First-principles data

Formula, Space group, Case, experimental value, Theory, Remark, Electron band mass [m_e]
CdGeTeO6, P312, -, -, r2SCAN-L, -, 0.27
ScC3O6H3, R3m, -, -, DFT-PBEsol, -, 1.15
LaFI2, P6_3/mmc, -, -, r2SCAN+D3(BJ), -, 1.26
LiInTe2 (lithium indium telluride), I-42d, at the lattice parameters of LiGaTe2, -, GLLB-SC, -, 0.43
hemusite (Cu6SnMoS8), -, "+1.8% shear, axes [110] and [001]", -, DFT-r2SCAN, -, 0.22
C3H7PO2, P-1, under 3 GPa pressure, -, rVV10, doubtful, 2.96
Mn3WO6, R-3, -1.5% uniaxial strain along [11-20], -, DFT-PBEsol, not the ground state; doubtful: the gap is so narrow that the bands may be inverted, 1.66
Li5PTe, P4/mmm, -, -, MS2, -, 0.42
He (helium), Fm-3m, -, -, DFT-r2SCAN, -, 1.11
Pb5Se4Te, R3m, -, -, BEEF-vdW, -, 0.66
Li2GeTe3, Cm, Cm site ordering, -, WC, -, 0.17
LiVSe2, R3m, -, -, DFT-r2SCAN, -, 1.05
Cs2GeTe2, Ibam, -, -, DFT-HSE06, doubtful, 1.06
Ga2Al2BP5, R3m, -, -, DFT-PBEsol, -, 0.23
SnH3BrClF, Pnma, -, -, r2SCAN+rVV10, doubtful, 2.95
C10H10At2N2Pd, C2/m, -, -, rVV10, doubtful, 0.37
wurtzite ZnSe, P63mc, -3% uniaxial strain along [11-20], unstrained ZnSe (F-43m): electron mass 0.14 m_e (298 K), SOGGA11, -, 0.14
HfZr2SiO8, Immm, -, -, DFT-r2SCAN, -, 0.92
montroydite (HgO), Pnma, -, -, r2SCAN+D3(BJ), -, 1.17
Ag2SiS3, P21/c, +3% uniaxial strain along [010], -, DFT-r2SCAN, -, 0.26
Mg2Ta2O7, C2/m, -, -, GAM, -, 1.96
C38H22, P2_1/c, -, -, MS1, "doubtful: the k-points may have missed a band edge, or a crossing of bands", 3.40
Ag2CdSiSTe3, Cm, "Cm chemical order, 50% hetero-pairs", -, DFT-r2SCAN, -, 0.13
YBO2Se, Cmc21, -, -, DFT-PBEsol, -, 1.45